According to r2SCAN+SOC, a neutral vacant molybdenum site (8-fold site) in tetragonal CuMo4Nb5 [P4/mmm, #123] (supercell of 40 atoms) has an electronic density of states near the Fermi level (within about 0.4 eV) of 0.820 states/eV per atom.